monoclinic PbZrSi2O7 (C2), on the lattice of CaZrSi2O7
functional: HSE06
remark: doubtful
orientationally averaged effective hole mass (harmonic average): 1.747 m₀

monoclinic In2S3 (Cc), -1.5% uniaxial strain along [010]
functional: r²SCAN
orientationally averaged effective hole mass (harmonic average): 1.005 m₀
energy relative to the unstrained structure: 0.458 meV atom⁻¹
longitudinal stress in uniaxial tension (+) or compression (−): -0.362 GPa

hexagonal Na6SnS4 (P6_3mc)
functional: r²SCAN
remark: doubtful
orientationally averaged effective hole mass (harmonic average): 1.525 m₀

C4H3F2N (Pbca), at 3 GPa
functional: LDA
orientationally averaged effective hole mass (harmonic average): 1.780 m₀

orthorhombic YAl2GaN4 (Cmmm), on the lattice of ScAl2GaN4
functional: HSE06
remark: doubtful
orientationally averaged effective hole mass (harmonic average): 0.566 m₀

4H-SiC, +3% shear strain between [1-100] and [11-20]
functional: MS2
orientationally averaged effective hole mass (harmonic average): 0.684 m₀
measured: unstrained SiC (4H, P63mc): hole mass = 1 m_e (300 K)

triclinic C10H14O4Pt (P-1), at 4 GPa
functional: optB88-vdW
remark: doubtful
orientationally averaged effective hole mass (harmonic average): 1.415 m₀

tetragonal NaGaS2 (I-42d)
functional: PBEsol
orientationally averaged effective hole mass (harmonic average): 0.618 m₀
Voigt–Reuss–Hill shear modulus: 11.12 GPa
Hill Young's modulus EH: 30.24 GPa
elastic modulus C11: 79.26 GPa
elastic modulus C12: 29.79 GPa

Mg5SSeTe3 (R3m)
functional: r²SCAN
orientationally averaged effective hole mass (harmonic average): 0.559 m₀

LiVSe2 (R3m)
functional: PBEsol
orientationally averaged effective hole mass (harmonic average): 1.274 m₀
Voigt–Reuss–Hill shear modulus: 48.58 GPa
Hill Young's modulus EH: 118.3 GPa
elastic modulus C11: 158.1 GPa
elastic modulus C12: 39.46 GPa

BaSrZr2As4O16 (C2/m)
functional: PBEsol
remark: doubtful
orientationally averaged effective hole mass (harmonic average): 3.911 m₀

monoclinic C4H4N8 (P2_1/c)
functional: r²SCAN+D3(BJ)
remark: doubtful
orientationally averaged effective hole mass (harmonic average): 3.195 m₀

AlBN2 (Pmm2), at 8 GPa
functional: r²SCAN+rVV10
orientationally averaged effective hole mass (harmonic average): 1.213 m₀

tetragonal NOClF4 (I4cm), at 1 GPa
functional: PBEsol+D3(BJ)
orientationally averaged effective hole mass (harmonic average): 4.891 m₀

tetragonal perovskite SrHfO3, +1.5% uniaxial strain along [110]
functional: r²SCAN
remark: doubtful: two programs disagree under PBEsol
orientationally averaged effective hole mass (harmonic average): 2.191 m₀

orthorhombic GaB3N4 (Imm2), at 8 GPa
functional: LDA
remark: doubtful
orientationally averaged effective hole mass (harmonic average): 0.768 m₀

triclinic Ta2O5 (P-1)
functional: HSE06+D3
remark: doubtful
orientationally averaged effective hole mass (harmonic average): 1.066 m₀

trigonal Ca5TaSb3O15 (P3m1)
functional: r²SCAN
orientationally averaged effective hole mass (harmonic average): 1.636 m₀

tetragonal Al2SSe2 (I4_1md), at 4 GPa
functional: AM05
orientationally averaged effective hole mass (harmonic average): 0.439 m₀

LiNbO3-type MgTiO3, +2.25% uniaxial strain along [1-100], other dimensions held
functional: r²SCAN+rVV10
orientationally averaged effective hole mass (harmonic average): 2.081 m₀

rhombohedral Ga2Al5As7 (R3m)
functional: r²SCAN
orientationally averaged effective hole mass (harmonic average): 0.249 m₀

tetragonal Mg2CdZnSe4 (I-42m)
functional: r²SCAN
orientationally averaged effective hole mass (harmonic average): 0.407 m₀

hexagonal TiSiC2 (P6_3mc), -1.5% uniaxial strain along [11-20]
functional: mBJ
remark: doubtful
orientationally averaged effective hole mass (harmonic average): 1.534 m₀

trigonal BaAg2C2O6 (P-3)
functional: MGGAC
remark: doubtful
orientationally averaged effective hole mass (harmonic average): 3.117 m₀

tetragonal Na2AlH5 (P4/mmm), +1.2% biaxial strain in the (110) plane
functional: r²SCAN
orientationally averaged effective hole mass (harmonic average): 0.934 m₀
median optical transition energy: 7.588 eV
energy relative to the unstrained structure: 0.562 meV atom⁻¹
half-trace of the in-plane stress tensor (compression negative): 0.674 GPa

tetragonal Na3TaSe4 (I-42m)
functional: PBEsol
remark: doubtful: two programs disagree under PBEsol
orientationally averaged effective hole mass (harmonic average): 1.708 m₀

orthorhombic InGaO3 (Cmc2_1), +1% biaxial strain in the (010) plane
functional: LAK
orientationally averaged effective hole mass (harmonic average): 1.700 m₀

monoclinic PbC2O4 (C2/c), +1.6% biaxial strain in the (010) plane, other dimensions held
functional: vdW-DF2
remark: doubtful
orientationally averaged effective hole mass (harmonic average): 1.601 m₀

CsMg3ZnPAs2 (Pmm2), -1.5% biaxial strain in the (010) plane, other dimensions held
functional: GAM
remark: doubtful
orientationally averaged effective hole mass (harmonic average): 0.418 m₀

SnO2, atomically thin sheet
functional: PBEsol
orientationally averaged effective hole mass (harmonic average): 3.574 m₀
average in-plane Young's modulus Y2D: 123.4 N/m

orthorhombic SnO (Pca2_1)
functional: r²SCAN+rVV10
orientationally averaged effective hole mass (harmonic average): 0.842 m₀
median optical transition energy: 4.513 eV

2H-MoTe2 (P6_3/mmc)
functional: vdW-DF3-opt2
orientationally averaged effective hole mass (harmonic average): 1.355 m₀